Computed values

r2SCAN+U+rVV10 gives sodium thallium manganese bromide (NaTl3Mn2Br9) in P-3m1 a magnetic moment at the Mn site of 4.28 μB.